{"compound": "Sr4O2TeSe", "space_group": "Amm2", "method": "SevenNet-l3i5 (machine-learned potential)", "remark": "doubtful: the cell and its end members may not have kept one structure", "enthalpy of mixing ΔH_mix from the Cmcm end members Sr2OTe and Sr2OSe [meV atom⁻¹]": 4.828}